r²SCAN run on PbTeO3 [P41] finished: ρ_calc = 7.18 g/cm³, signed distance to the hull of all other phases (positive above) = 14 meV/atom, cohesion energy = 3.93 eV atom⁻¹ [experiment: PbTeO3 (cubic): density 7.39 g/cm³ (directly measured density)]
r²SCAN run on hexagonal Ni5Y [No. 191] finished: frequency of the highest optical mode at q = 0 neglecting LO–TO splitting = 317 cm⁻¹, wavenumber of the softest optical phonon = 92 cm⁻¹, in-phase vibration frequency of Y and its periodic replicas = 136 cm⁻¹
r²SCAN run on tetragonal CuYAs2 [No. 129] finished: width of the energy window where the principal components of Re ε differ in sign = 0.99 eV, C* = 7, L* = 71, a* = 6, b* = 3, lowest plasma energy ħω_p over all polarisations = 1.19 eV
r2SCAN+rVV10 run on tetragonal HgNa2I4 [No. 121] finished: ρ_calc = 4.46 g/cm³, signed distance to the hull of all other phases (positive above) = 78 meV/atom, cohesion energy = 2.17 eV atom⁻¹
r²SCAN run on rhombohedral AlBO3 [No. 167] finished: calculated Kane energy E_P of the lowest direct interband transition = 4.50 eV
HSE run on triclinic GaHgCl4 [No. 2] finished: calculated smallest direct band-gap energy E_g,dir = 4.06 eV
r²SCAN run on orthorhombic Cd3Sr [No. 63] finished: ρ_calc = 6.61 g/cm³, signed distance to the hull of all other phases (positive above) = 9 meV/atom, cohesion energy = 1.57 eV atom⁻¹, total DOS at the Fermi energy = 0.54 per eV per atom
r²SCAN run on cubic CoMgNaH6 [No. 216] finished: mean atomic volume = 9.2 Å³/atom
GGA-PBEsol run on tetragonal CdMg2Ca2 [No. 139] finished: total magnetic moment per atom = 0.00 μB per atom
r²SCAN run on orthorhombic ZnS2C2N2 [No. 43] finished: clamped-ion dielectric permittivity ε(∞) = 2.38, frequency of the lowest-lying optic mode at the zone centre = 14 cm⁻¹, top of the phonon spectrum at Γ with the LO–TO correction applied = 2218 cm⁻¹
r2SCAN, of the electrons alone, at long wavelengths run on NaI2O4F3 [C2/m] finished: n = 1.746, optical anisotropy Δn = 0.223
r²SCAN run on rhombohedral La2NF [No. 166] finished: ρ_calc = 7.00 g/cm³, signed distance to the hull of all other phases (positive above) = 60 meV/atom, total DOS at the Fermi energy = 0.31 per eV per atom
r2SCAN, averaged at 300 K run on cubic ScTlCs2Cl6 [No. 225] finished: direction-averaged hole mass = 0.837 m_e
r2SCAN+rVV10 run on tetragonal HgTl2GeSe4 [No. 121] finished: ε(0) = 24.9
r2SCAN+rVV10 run on orthorhombic Cs2GeI4 [No. 42] finished: ρ_calc = 4.34 g/cm³, signed distance to the hull of all other phases (positive above) = 14 meV/atom, cohesion energy = 2.80 eV atom⁻¹
r2SCAN+D4 run on monoclinic NO2ClF2 [No. 10] finished: mean atomic volume = 14.8 Å³/atom